an O vacancy near the interface of nitrided SiO2 on the polar faces of 4H-SiC, 0.6 Å into the amorphous SiO2 from interface 2, the C face, (000-1), of 4H-SiC against nitrided SiO2, total charge 0, reaction: Si-C + H2 → Si-H + H-C; r2SCAN (remark: one path at one site in one model; may include a change elsewhere in the stack; the reactants have a lower arrangement; only H's modes are counted; not checked against measurements); ΔZPE of the forward barrier for H 0.024 eV; change in forward barrier height due to zero-point energy, deuterated 0.017 eV; ZPE(transition state) − ZPE(final state) for hydrogen -0.126 eV; zero-point shift of the backward barrier, ²H -0.089 eV; zero-point energy contribution to ΔE of reaction, with hydrogen 0.150 eV; zero-point energy correction to the reaction energy, with deuterium 0.106 eV